First-principles data

Q: What does PBEsol give for Ba4Li3AgP4 [Imm2] (remark: doubtful)?
A: The ε(0) is 28.0.

Q: What does PBEsol give for Al2ZnGeN4 [Pm, No. 6]?
A: The ε(0) is 9.8.

Task: estimate the PBEsol result for ZnHfO3 [R3c] (+1.5% uniaxial strain along [1-100], other dimensions held).
Answer: ε(0) 34.6

Q: What does PBEsol give for LaNaS2 [R-3m, No. 166]?
A: The ε(0) is 14.4.

Task: estimate the PBEsol result for Hf2Lu2O5Se2 [I4/mmm, No. 139].
Answer: ε(0) 17.2

Task: estimate the PBEsol result for Ba2SH2 [P-3m1, No. 164] (3 GPa).
Answer: ε(0) 10.0

Q: What does PBEsol give for MgNa2H4 [I4/mmm, No. 139]?
A: The ε(0) is 16.7.

Task: estimate the r²SCAN result for PdZrSrBaO6 [F-43m, No. 216] (remark: doubtful: two programs disagree under PBEsol).
Answer: ε(0) 28.5

Q: What does PBEsol give for La3NOS2 [C2/m, No. 12] (+1.5% [100]/[010] shear strain)?
A: The ε(0) is 18.3.

Task: estimate the r²SCAN result for Al2ZnSe3S [Cm, No. 8].
Answer: ε(0) 8.3

Task: estimate the r²SCAN result for K2SiH6 [P-3m1, No. 164].
Answer: ε(0) 6.6

Task: estimate the r²SCAN result for Cs3BrCl2 [Cmcm].
Answer: ε(0) 5.5

Task: estimate the r2SCAN+D3(BJ) result for ZnK2GeO4 [I-4, No. 82] (lattice fixed to that of K2CdGeO4).
Answer: ε(0) 12.4

Task: estimate the r²SCAN result for BeScAlSe4 [I-4].
Answer: ε(0) 8.7

Task: estimate the r²SCAN result for Ga2Ca3O6 [I4/mmm, No. 139] (6 GPa).
Answer: ε(0) 24.6

Task: estimate the PBEsol result for Ga2ZnSeSTe2 [P1, No. 1] (under biaxial strain of -2% in the (100) plane) (remark: doubtful).
Answer: ε(0) 12.3

Task: estimate the PBEsol result for W2YLaN6 [Amm2, No. 38].
Answer: ε(0) 20.8

Task: estimate the PBEsol result for Ga3AlCa4O10 [Fmm2, No. 42].
Answer: ε(0) 12.7

Task: estimate the r²SCAN result for TiZnO3 [Cmc21, No. 36].
Answer: ε(0) 119.1
Experiment gives TiZnO3 (R-3) a static permittivity of 21 (ceramic, at microwave frequency).

Task: estimate the r2SCAN+D4 result for Sr2BaH3O3Br3 [R3, No. 146].
Answer: ε(0) 8.1

Q: What does PBEsol give for V2SrO6 [C2/m, No. 12]?
A: The ε(0) is 24.5.

Q: What does PBEsol give for Ga2S3 [R-3] (remark: doubtful)?
A: The ε(0) is 27.9.
Experiment gives Ga2S3 (γ, F-43m) a static permittivity of 7.5 (298 K, infrared reflectivity).

Q: What does PBEsol give for BiCaNa [F-43m, No. 216] (remark: doubtful)?
A: The ε(0) is 11.6.

Task: estimate the PBEsol result for RhSrO6I [P312, No. 149].
Answer: ε(0) 10.4